crystal	space group	system	functional	N(E) within ~0.2 eV of E_F [states/eV per atom]	mean Fermi speed [10⁵ m/s]
titanium molybdenum nitride (TiMoN)	#156	with the lattice vectors of TiMoC	DFT (PBE)	0.439	4.785